Calculated properties

| Compound | Symmetry | Case | Functional | Remark | top zone-centre optical mode [1/cm] |
|---|---|---|---|---|---|
| graphite (carbon) | P6₃/mmc | two-dimensional structure, 4L | r2SCAN+rVV10 | without LO-TO splitting | 1607 |